Sn3GeSe4 (Pm) / optB88-vdW / harmonic mean of the directional hole effective masses 0.376 mₑ
cotunnite HfO2 (Pnma), at 4.5 GPa / PBE / harmonic mean of the directional hole effective masses 1.032 mₑ
cubic STO, +2% [001] uniaxial strain, lateral dimensions fixed / LDA (remark: doubtful) / harmonic mean of the directional hole effective masses 1.186 mₑ
CdI2 (cadmium(II) iodide), 2D sheet / PBE / harmonic mean of the directional hole effective masses 0.757 mₑ
Ga3Al3AsP5 (P1), at 1.5 GPa / LDA / harmonic mean of the directional hole effective masses 0.262 mₑ
Cd5Zn2SSe6 (R3m), under biaxial strain of +4.5% in the (10-10) plane / PBE / harmonic mean of the directional hole effective masses 0.228 mₑ
Ga2AlP3 (I-4m2), at the lattice parameters of Ga2AlAs3 / PBEsol / harmonic mean of the directional hole effective masses 0.197 mₑ / Hill shear modulus 45.08 GPa / Young's modulus (Voigt–Reuss–Hill average) 103.5 GPa / second-order elastic constant C11 114.6 GPa / second-order elastic constant C12 6.08 GPa
H2ZrTeO6 (R-3), under 4 GPa / r2SCAN (remark: doubtful) / harmonic mean of the directional hole effective masses 1.104 mₑ
alpha-sodium cobalt oxide, under 10 GPa / revPBE (remark: doubtful) / harmonic mean of the directional hole effective masses 3.727 mₑ
InAlO3 (Imma) / vdW-DF / harmonic mean of the directional hole effective masses 1.800 mₑ / Hill shear modulus 98.67 GPa / Young's modulus (Voigt–Reuss–Hill average) 247.3 GPa
2H-silicon carbide, under biaxial strain of +1.2% in the (10-10) plane / GFN1-xTB (tight binding) / harmonic mean of the directional hole effective masses 1.029 mₑ / energy relative to the unstrained structure 4.572 meV/atom / average in-plane normal stress (+ tensile, − compressive) 5.339 GPa [lab value: unstrained SiC (phase not stated): hole mass = 1 m_e (mean value)]
Cs2PbGeO4 (C2) / mBJ (remark: doubtful) / harmonic mean of the directional hole effective masses 4.881 mₑ